Calculated properties

Q: What does PBE+D3(BJ) give for AuInCl4 in C2/m, monoclinic?
A: The me* is 0.45 m0.

Task: estimate the PBEsol result for Zn3SSe2 in P3m1.
Answer: me* 0.12 m0

Q: What does PBEsol give for Cd2HfGeO6 in R3?
A: The me* is 0.28 m0.

Q: What does PBE give for SrAl2ZrO6 in P4/mmm, tetragonal (at 2 GPa)?
A: The me* is 0.60 m0.

Task: estimate the PBEsol result for SnCdGe2N4 in Cm, monoclinic (remark: doubtful: the gap is so narrow that the bands may be inverted).
Answer: me* 0.43 m0

Q: What does PBE give for TaVO5 in Pm, monoclinic (at 6 GPa)?
A: The me* is 1.24 m0.

Q: What does mBJ give for MgCdPbGeO6 in R3, rhombohedral?
A: The me* is 0.33 m0.

Q: What does rSCAN give for ordered Ge1.5Sn1.5N4 in P-6, hexagonal?
A: The me* is 0.18 m0.

Q: What does PBEsol give for SrTi2GeO6 in P4/mmm, tetragonal (at 2 GPa) (remark: doubtful)?
A: The me* is 0.57 m0.

Q: What does LAK give for zircon-type gadolinium vanadate (+2% biaxial strain in the (110) plane)?
A: The me* is 1.16 m0.

Task: estimate the PBEsol result for Cd2MgS2Se in Imm2.
Answer: me* 0.15 m0

Task: estimate the WC result for BePdF6 in R-3, rhombohedral (remark: doubtful).
Answer: me* 3.46 m0